Simulation summary

* a-SiO₂ (4.1 OH/nm²), reaction O-H* + Ru(EtCp)2 → O-Ru(EtCp)* + EtCpH (Ru(EtCp)2 = bis(ethylcyclopentadienyl)ruthenium) at a full inhibitor layer of pivalic acid (bound by tBuCOOH + OH* → C5H9O2* + H2O; 2.8 per nm²), 1.45 nm² surface unit cell: rev-vdW-DF2//r²SCAN+rVV10 (remark: not checked against measurements; one patch of a glass that a learned potential made; the slab has a lower form) transition-state level, with the zero of energy at the separated reactants 2.77 eV, activation barrier from the adsorbed state 3.34 eV, E(adsorbed products) − E(separated reactants) 2.05 eV, reaction energy to the fully separated products, referenced to the separated reactants 2.02 eV